{"compound": "bis(1-dimethylamino-2-methyl-2-propoxo)tin adsorbed on α-cristobalite SiO2(101) with 4.9 single silanols per nm²", "system": "undissociated, 0.61 molecules/nm²", "method": "HSE06-D3//r²SCAN+rVV10", "remark": "the same calculation in r2SCAN+rVV10 missed its lab check; partly dissociated, with a bond stretched by over 18%", "ΔE_ads (negative means binding) [eV]": -1.57}
{"compound": "SiMe2(NMe2)2 adsorbed on hydroxylated monoclinic HfO2(-111), with 2.3 terminal OH, 2.3 bridging OH and 2.3 H2O per nm²", "system": "undissociated, 0.76 molecules/nm²", "method": "RPBE-D3//r²SCAN+rVV10", "remark": "not checked against measurements", "ΔE_ads (negative means binding) [eV]": -0.81}
{"compound": "CH4 on NH-terminated θ-TaN(0001), a complete NH layer occupying the next N sites", "system": "undissociated, 1.12 molecules/nm²", "method": "r²SCAN+rVV10", "remark": "not checked against measurements; an idealized termination", "ΔE_ads (negative means binding) [eV]": -0.15}
{"compound": "RuCp2 adsorbed on Ru(10-11)", "method": "rev-vdW-DF2", "remark": "this method missed its lab check", "binding energy to the surface (negative if bound) [eV]": -1.35, "formation energy, ΔE_form, using solid Ru, CH4 gas and H2 gas as references [eV]": 10.62}
{"compound": "adsorbed SiH3(NiPr2) on a fluorinated wz-ZnO (10-10) surface carrying 11.9 F atoms per nm²", "system": "undissociated, 0.75 molecules/nm²", "method": "RPBE-D3//r²SCAN+rVV10", "remark": "not checked against measurements; the surface is metastable, as it has a lower form; a bond of the surface opens", "ΔE_ads (negative means binding) [eV]": -1.25}
{"compound": "HCl adsorbate on a tetragonal MoSi2(112) slab with Si termination and a pre-existing N adlayer of 9.7 atoms nm⁻²", "system": "lateral cell area: 1.24 nm²", "method": "rev-vdW-DF2", "remark": "this method missed its lab check on clean surfaces; the surface itself rearranges; an adsorbed state may be short-lived; only a state on top of the layer, and a chemisorbed one may have been missed; the layer has a lower arrangement that the search missed; may include a further rebuilding of the surface", "binding energy to the surface (negative if bound) [eV]": -0.38}
{"compound": "TaF5 adsorbed on bare Rh(111)", "system": "coverage 1.01 per nm², intact", "method": "rev-vdW-DF2", "remark": "the same calculation in r2SCAN+rVV10 missed its lab check; counts from the monomer, though the vapour can be largely dimers", "ΔE_ads (negative means binding) [eV]": -0.68}
{"compound": "RhH(PF3)4 adsorbed on Si-terminated MnP-type RhSi(011) (axes b < a < c) precovered with 5.1 I per nm²", "system": "lateral cell area: 1.58 nm²", "method": "RPBE//rev-vdW-DF2", "remark": "the same calculation in rev-vdW-DF2 missed its lab check on clean surfaces; the search may have missed a lower arrangement of the layer", "binding energy to the surface (negative if bound) [eV]": 0.24, "shift in adsorption energy vs. the clean surface (positive if weaker) [eV]": -0.12}
{"compound": "MoO2I2 adsorbed on Mo(321) already carrying 5.4 Al adatoms per square nanometre", "system": "lateral cell area: 1.11 nm²", "method": "optB88-vdW//rev-vdW-DF2", "remark": "the same calculation in rev-vdW-DF2 missed its lab check on clean surfaces; it may split as it lands", "binding energy to the surface (negative if bound) [eV]": -5.90, "shift in adsorption energy vs. the clean surface (positive if weaker) [eV]": 1.00}
{"compound": "MeOH adsorbed on GaN(0001), with NH2 on three in four of the top Ga atoms and NH3 on the rest", "system": "undissociated, 0.95 molecules/nm²", "method": "rev-vdW-DF2//r²SCAN+rVV10", "remark": "not checked against measurements; the slab has an unscreened polarization field", "ΔE_ads (negative means binding) [eV]": -0.38}
{"compound": "B2H6 adsorbed on the clean, buckled-dimer Si(100)-p(2×2) surface", "system": "undissociated, 0.85 molecules/nm²", "method": "HSE06-D3//r²SCAN+rVV10", "remark": "the same calculation in r2SCAN+rVV10 missed its lab check; at best metastable, as a reacted form is lower in r2SCAN+rVV10", "ΔE_ads (negative means binding) [eV]": -0.50}
{"compound": "N2H4 adsorbed on chlorinated rutile TiO2(110) with 2.6 terminal and 2.6 bridging Cl per nm²", "system": "undissociated, 0.87 molecules/nm²", "method": "HSE06-D3//r²SCAN+rVV10", "remark": "not checked against measurements; depends on the slab's thickness", "ΔE_ads (negative means binding) [eV]": -2.23}